First-principles data

In-Ga-Zn oxide (amorphous, 1:3:6 metal atomic ratio), O atom (neighbours Ga at 1.84 Å (which has 4 O), Ga at 1.87 Å (4 O), Zn at 2.01 Å (5 O)), defect-free, quenched sample 1, 1 eV broadening, energy scale calibrated to ZnO's measured peak
functional: r2SCAN with half a core hole
remark: such values missed their lab check; a learned potential made the glass
onset of the O K-edge absorption (where the cross-section reaches 0.25 Mb): 532.30 eV
centroid of the O K-edge absorption (over 528 to 548 eV): 539.20 eV
peak energy of the O K-edge absorption (1st of 3 peaks): 535.0 eV
peak energy of the O K-edge absorption (2nd of 3 peaks): 537.5 eV
peak energy of the O K-edge absorption (3rd of 3 peaks): 542.9 eV

amorphous In-Ga-Zn oxide (In:Ga:Zn = 2:1:2), O atom (neighbours In at 2.03 Å (which has 4 O), In at 2.12 Å (5 O), In at 2.25 Å (5 O), In at 2.30 Å (6 O); 1.85 Å from the defect) at an O vacancy (charge +2; the missing O was bonded to 2 In and 1 Zn; nearest metals In at 2.3 Å, In at 2.4 Å, Zn at 2.8 Å, In at 2.8 Å and In at 3.1 Å), 1 eV broadening, energy scale calibrated to ZnO's measured peak
functional: r2SCAN with half a core hole
remark: such values missed their lab check; a learned potential made the glass
onset of the O K-edge absorption (where the cross-section reaches 0.25 Mb): 531.62 eV
centroid of the O K-edge absorption (over 528 to 548 eV): 538.51 eV
peak energy of the O K-edge absorption (1st of 3 peaks): 533.2 eV
peak energy of the O K-edge absorption (2nd of 3 peaks): 538.9 eV
peak energy of the O K-edge absorption (3rd of 3 peaks): 541.7 eV

amorphous InGaZnO4 of low density (5.24 g/cm³), O atom (neighbours Ga at 1.88 Å (which has 4 O), Ga at 1.90 Å (4 O), Zn at 1.98 Å (4 O)), defect-free, quenched sample 2, 1 eV broadening, energy scale calibrated to ZnO's measured peak
functional: LAK with a full core hole on r2SCAN geometries
remark: such values missed their lab check; a learned potential made the glass
onset of the O K-edge absorption (where the cross-section reaches 0.25 Mb): 532.20 eV
centroid of the O K-edge absorption (over 528 to 548 eV): 538.47 eV
peak energy of the O K-edge absorption (1st of 3 peaks): 534.7 eV
peak energy of the O K-edge absorption (2nd of 3 peaks): 538.2 eV
peak energy of the O K-edge absorption (3rd of 3 peaks): 543.9 eV

In-Ga-Zn oxide (amorphous, 1:1:2 metal atomic ratio), O atom (of a hydroxyl; neighbours Zn at 1.96 Å (which has 4 O), In at 2.13 Å (5 O); H at 0.979 Å; 0.98 Å from the defect) at interstitial H (charge +1; as a hydroxyl; nearest metals Zn at 2.3 Å, In at 2.5 Å, Zn at 2.6 Å, In at 2.7 Å and Zn at 3.2 Å), 1 eV broadening, energy scale calibrated to ZnO's measured peak
functional: LAK with a full core hole on r2SCAN geometries
remark: such values missed their lab check; a learned potential made the glass
onset of the O K-edge absorption (where the cross-section reaches 0.25 Mb): 533.15 eV
centroid of the O K-edge absorption (over 528 to 548 eV): 539.35 eV
peak energy of the O K-edge absorption (the only peak): 538.1 eV